DFT results

DFT (r2SCAN) run on SiTeS (space group P21/c) finished: calculated band gap = 2.3 eV
DFT (r2SCAN) run on monoclinic Fe₅Ni₇ (space group C2/m) finished: calculated band gap = 0.0 eV